Calculated properties

Compound & System & Functional & Remark & Result \\
\hline
extra O atom at an interstitial site near the amorphous Al₂O₃/amorphous InGaZnO₄ interface & 5.3 Å into the amorphous InGaZnO4 from interface 2, bonded to 1 Ga + 1 O + 1 Zn at charge +2, bonded to 1 Ga + 2 In at charge -2 & HSE06 hybrid DFT & one site in one model; a metastable level; not converged with the cell's size; its depth differs with its charge; this method missed its lab check; includes rebonding & vertical level above valence band of amorphous InGaZnO4 (charge -1 to -2) 3.53 eV; relaxation energy after the vertical transition (charge -1 to -2) 2.01 eV; mass-weighted displacement ΔQ between the charge states (-1/-2) 10.4 amu^½ Å \\
an O vacancy near the interface of amorphous SiO2 on amorphous InGaZnO4 & 1.3 Å into the amorphous InGaZnO4 from interface 1, at a site bonded to 1 Ga + 2 In & HSE06 hybrid DFT & one site in one model; one charge is only metastable; the glass itself may hold the carrier; not converged with the cell's size; a lower structure may be missing; this method missed its lab check; includes rebonding & vertical level above valence band of amorphous InGaZnO4 (charge +1 to +2) 1.11 eV; relaxation energy after the vertical transition (charge +1 to +2) 2.34 eV; mass-weighted displacement ΔQ between the charge states (+2/+1) 18.7 amu^½ Å \\
V_O defect in the interface region of a-HfO₂ on a-InGaZnO₄ & 5.1 Å into the amorphous InGaZnO4 from interface 1, at a site bonded to 2 Ga + 1 In + 1 Zn & HSE06 hybrid DFT & one site in one model; one charge is only metastable; the defect moves or rebonds away from this site; not converged with the cell's size; a lower structure may be missing; this method missed its lab check; includes rebonding & vertical level above valence band of amorphous InGaZnO4 (charge +1 to +2) 1.35 eV; mass-weighted displacement ΔQ between the charge states (+2/+1) 21.1 amu^½ Å \\